DFT results

With DFT-r2SCAN, we obtain for Ta2ZnC [P63/mmc] a crystallographic density Dx of 12.82 g/cc, a formation energy ΔEcp relative to the most competing phases of 79 meV atom⁻¹, an energy of cohesion of 6.70 eV atom⁻¹ and a total density of states (TDOS) at EF of 0.23 per eV per atom.
Calculations on FeV4S8 [F-43m] with DFT-r2SCAN yield a crystallographic density Dx of 3.67 g/cc, an energy of cohesion of 4.67 eV atom⁻¹ and a total density of states (TDOS) at EF of 0.323 per eV per atom.